First-principles data

With PET-MAD-S 1.6 (machine-learned potential), we obtain for CdCu6Si [P-6m2] a softest optical mode frequency at q = 0 (negative if unstable) of 54.55 cm^-1.

Calculations on BeSe [P42/mnm] (-2% strain applied along the [001] axis) with PET-MAD-S 1.6 (machine-learned potential) yield a cell volume per atom of 17.8 Å³/atom.

Calculations on WIn2AsO8 [Cmmm] with vdW-DF-C09 yield a cell volume per atom of 12.2 Å³/atom.

With r²SCAN, we obtain for Ru2AlSi [Fm-3m] (remark: without LO-TO splitting) a highest Γ-point phonon frequency of 355 cm^-1.

Calculations on LaPtGe3 [I4mm] with LDA yield a formation energy per atom of -0.81 eV/atom.

With r2SCAN+D3(BJ), we obtain for ZrTi3Si4 [Cm] (-1% uniaxial strain along [100]) a density of states N(E) averaged over approximately EF ± 0.2 eV of 0.362 states/eV per atom, a strain energy of 0.884 meV/atom and an axial stress under uniaxial loading (tensile positive) of -1.771 GPa.

Calculations on TiNbVBi [I4/mmm] (ε_biax = -0.5% in the (100) plane) with LDA yield a density of states N(E) averaged over approximately EF ± 0.2 eV of 0.818 states/eV per atom.

With SCAN+rVV10, we obtain for CdPbSeTe [P3m1] a directional harmonic mean hole mass ⟨1/mh*⟩⁻¹ of 0.578 m_e.

Calculations on Ni5GaAs [P4/mmm] with r²SCAN yield a cell volume per atom of 11.9 Å³/atom.

Calculations on LaInSe2 [P21/m] with N12 (remark: doubtful: it includes the strain energy of another functional's geometry) yield a formation energy per atom of -1.27 eV/atom.

With HSEsol, we obtain for Y3NbRu4 [P4/mmm] (remark: doubtful) a density of states N(E) averaged over approximately EF ± 0.2 eV of 0.301 states/eV per atom.

With LDA, we obtain for LaCuAs [P63/mmc] a density of states N(E) averaged over approximately EF ± 0.2 eV of 0.800 states/eV per atom.